Computed values

Compound, Symmetry, System, Theory, Remark, Result
NiPt (11-20) surface, P-6m2, film thickness 8.0 Å, vdW-DF-cx, -, electronic DOS in a window of about ±0.2 eV centered on the Fermi energy 1.646 states/eV per atom; spin polarisation near the Fermi level -55.68 %; largest single-site spin moment (m_max) 0.838 Bohr magnetons
IrO2, -, "(100) film, about 9 Å thick, with S for the outermost O", r2SCAN+SOC, -, electronic DOS in a window of about ±0.2 eV centered on the Fermi energy 0.549 states/eV per atom
Ir2Cu, I4/mcm, "(101) surface, 3.5 Å film", DFT-PBE, -, electronic DOS in a window of about ±0.2 eV centered on the Fermi energy 1.037 states/eV per atom
Ag2GaSn (11-20) surface, P-6m2, film thickness 8.1 Å, DFT (r2SCAN), doubtful, electronic DOS in a window of about ±0.2 eV centered on the Fermi energy 0.406 states/eV per atom
titanium monosilicide (010) surface, Cmmm, film thickness 6.2 Å, LDA (VWN), -, electronic DOS in a window of about ±0.2 eV centered on the Fermi energy 0.752 states/eV per atom
IrCo (001) surface, C2/m, film thickness 17.3 Å, DFT-PBEsol, -, electronic DOS in a window of about ±0.2 eV centered on the Fermi energy 1.451 states/eV per atom; spin polarisation near the Fermi level -15.22 %; largest single-site spin moment (m_max) 1.511 Bohr magnetons
HfZrZn, -, "(110) film, about 9 Å thick", DFT (LDA), -, electronic DOS in a window of about ±0.2 eV centered on the Fermi energy 1.051 states/eV per atom
hcp Ag, P63/mmc, "(0001) surface, 9.7 Å film", WC, -, electronic DOS in a window of about ±0.2 eV centered on the Fermi energy 0.310 states/eV per atom
C14 MgZn2 (10-10) surface, -, film thickness 4.5 Å, DFT (r2SCAN), -, electronic DOS in a window of about ±0.2 eV centered on the Fermi energy 0.278 states/eV per atom
ZrSnTe (100) surface, P4/nmm, film thickness 8.2 Å, DFT-PBEsol, doubtful, electronic DOS in a window of about ±0.2 eV centered on the Fermi energy 0.367 states/eV per atom
PtNi5 (100) surface, Cmmm, film thickness 7.2 Å, DFT-PBE, -, electronic DOS in a window of about ±0.2 eV centered on the Fermi energy 1.724 states/eV per atom; spin polarisation near the Fermi level -79.65 %; largest single-site spin moment (m_max) 0.751 Bohr magnetons
Nb2CO (10-10) surface, R-3m, film thickness 5.5 Å, DFT-PBE, -, electronic DOS in a window of about ±0.2 eV centered on the Fermi energy 0.496 states/eV per atom
TaWMo2 (010) surface, Cmm2, film thickness 11.4 Å, DFT (r2SCAN), -, electronic DOS in a window of about ±0.2 eV centered on the Fermi energy 0.657 states/eV per atom
hcp lutetium (0001) surface, -, film thickness 13.7 Å, PBE+SOC, -, electronic DOS in a window of about ±0.2 eV centered on the Fermi energy 2.208 states/eV per atom
Mg3Sn, -, "(0001) slab, ~10 Å thick", revPBE, doubtful, electronic DOS in a window of about ±0.2 eV centered on the Fermi energy 0.369 states/eV per atom
GeSi2C2Sn (010) surface, Cm, film thickness 5.2 Å, DFT-PBE, -, electronic DOS in a window of about ±0.2 eV centered on the Fermi energy 0.393 states/eV per atom
cobalt (001) surface, Fm-3m, film thickness 10.4 Å, DFT-PBEsol, -, electronic DOS in a window of about ±0.2 eV centered on the Fermi energy 1.143 states/eV per atom; spin polarisation near the Fermi level -74.35 %; largest single-site spin moment (m_max) 1.815 Bohr magnetons
ZrMoS4, Pmmn, "sheet, 2 layers", DFT-PBEsol, -, electronic DOS in a window of about ±0.2 eV centered on the Fermi energy 0.603 states/eV per atom
CrCTe, Pmn21, -, DFT-PBE, -, electronic DOS in a window of about ±0.2 eV centered on the Fermi energy 0.344 states/eV per atom; spin polarisation near the Fermi level 65.22 %; largest single-site spin moment (m_max) 2.337 Bohr magnetons
HfSnSe2Te2, Pm, -, rev-vdW-DF2, -, electronic DOS in a window of about ±0.2 eV centered on the Fermi energy 0.275 states/eV per atom
Ta2Nb2Mo2C3 (001) surface, C2/m, film thickness 14.0 Å, DFT-PBEsol, -, electronic DOS in a window of about ±0.2 eV centered on the Fermi energy 0.525 states/eV per atom
Zr2Au (100) surface, I4/mmm, film thickness 5.0 Å, WC, -, electronic DOS in a window of about ±0.2 eV centered on the Fermi energy 1.479 states/eV per atom
β-molybdenum digermanide, I4/mmm, -, DFT-PBEsol, -, electronic DOS in a window of about ±0.2 eV centered on the Fermi energy 0.257 states/eV per atom; average Fermi velocity 3.891 10⁵ m/s
ordered Hf0.5Ti0.5Ge (010) surface, Amm2, film thickness 5.8 Å, DFT-PBE, -, electronic DOS in a window of about ±0.2 eV centered on the Fermi energy 0.814 states/eV per atom